* amorphous-phase InGaZnO₄, O atom (bonded to 2 Ga and 1 Zn; 3.86 Å from the defect) at interstitial H (charge +1; as a hydroxyl; nearest metals Zn at 2.4 Å, Zn at 2.5 Å, Zn at 2.5 Å, In at 2.7 Å and Ga at 2.9 Å): r²SCAN (remark: such values missed their lab check; a learned potential made the glass) nuclear quadrupole coupling constant C_Q of ¹⁷O 4.74 MHz, ηQ 0.29